Computed values

Compound & Symmetry & Case & Functional & Result \\
\hline
Ni3PtZn4 & R3, no. 146 & keeping the PtNi3Al4 lattice & DFT (PBE) & mean nearest-neighbor separation 2.455 angstrom; average distance from the Zn site to its 13 nearest neighbors 2.705 angstrom \\
CdHgSe2 & P6_3mc, no. 186 & keeping the HgZnSe2 lattice & DFT (PBEsol) & mean nearest-neighbor separation 2.547 angstrom; average distance from the Cd site to its 4 nearest neighbors 2.543 angstrom \\
HfSe8Ti2Zr & C222, no. 21 & ε_biax = -2.25% in the (010) plane, all other strains zero & r2SCAN meta-GGA & mean nearest-neighbor separation 2.544 angstrom; minimum first-shell coordination distance d_min of Ti 2.535 angstrom; distance from titanium to the furthest atom in its first coordination sphere 2.551 angstrom \\
BiCu4In & R3m, no. 160 & keeping the Au4InBi lattice & DFT (PBEsol) & mean nearest-neighbor separation 2.914 angstrom; average first-shell bond length around the Cu site 2.980 angstrom \\
CuMgP & Pnma, no. 62 & +3% [100]/[001] shear strain & r2SCAN meta-GGA & mean nearest-neighbor separation 2.455 angstrom; minimum first-shell coordination distance d_min of P 2.376 angstrom; distance from phosphorus to the furthest atom in its first coordination sphere 2.771 angstrom \\
NiPtSi2 & Pmc2_1, no. 26 & -3.6% uniaxial deformation along [010], cell otherwise fixed & DFT (PBEsol) & mean nearest-neighbor separation 2.286 angstrom; minimum first-shell coordination distance d_min of Ni 2.249 angstrom; distance from nickel to the furthest atom in its first coordination sphere 2.748 angstrom \\
PbSe3Ti & - & ultrathin sheet & rev-vdW-DF2 & mean nearest-neighbor separation 2.666 angstrom; z_max − z_min of the atomic positions 7.709 angstrom; unit cell dimension a 3.698 angstrom; average distance from the Se site to its 3 nearest neighbors 2.656 angstrom \\
Mg4PbSi & R3m, no. 160 & keeping the In4PbSi lattice & DFT (PBEsol) & mean nearest-neighbor separation 2.836 angstrom; average first-shell bond length around the Mg site 3.083 angstrom \\
Ga2In3Sb5 & R3m, no. 160 & ε_biax = -3% in the (0001) plane, all other strains zero & DFT (PBEsol) & mean nearest-neighbor separation 2.670 angstrom; minimum first-shell coordination distance d_min of Sb 2.613 angstrom; distance from antimony to the furthest atom in its first coordination sphere 2.780 angstrom \\
Ge2NbSi2Ti3 & Pmmm, no. 47 & +2% uniaxial deformation along [001], cell otherwise fixed & r2SCAN meta-GGA & mean nearest-neighbor separation 2.628 angstrom; minimum first-shell coordination distance d_min of Ti 2.613 angstrom; distance from titanium to the furthest atom in its first coordination sphere 3.000 angstrom \\
SiSn3Zr5 & P6_3/mcm, no. 193 & keeping the Zr5CuSn3 lattice & r2SCAN meta-GGA & mean nearest-neighbor separation 2.841 angstrom; average distance from the Si site to its 8 nearest neighbors 2.739 angstrom \\
Ni2Si3 & P-3m1 & on the lattice of Ni2Ga3 & DFT (PBE) & mean nearest-neighbor separation 2.390 angstrom; average first-shell bond length around the Si site 2.646 angstrom \\
HgMg3SeTe3 & R3m, no. 160 & keeping the Cd3HgSeTe3 lattice & DFT (PBEsol) & mean nearest-neighbor separation 2.757 angstrom; average distance from the Mg site to its 4 nearest neighbors 2.777 angstrom \\
AlC2InMn4 & P-6m2, no. 187 & keeping the Ti4InAlC2 lattice & DFT (PBE) & mean nearest-neighbor separation 2.274 angstrom; average distance from the Mn site to its 3 nearest neighbors 2.045 angstrom \\
TlPbI3 (thallium lead iodide) & Cmcm, no. 63 & +3% [001]/[100] shear strain & DFT (PBE) & mean nearest-neighbor separation 3.307 angstrom; minimum first-shell coordination distance d_min of I 3.256 angstrom; distance from iodine to the furthest atom in its first coordination sphere 3.490 angstrom \\
MnNa2SnTe4 & Cm, no. 8 & +3.6% [010]/[100] shear strain & DFT (PBE) & mean nearest-neighbor separation 2.931 angstrom; minimum first-shell coordination distance d_min of Te 2.789 angstrom; distance from tellurium to the furthest atom in its first coordination sphere 3.496 angstrom \\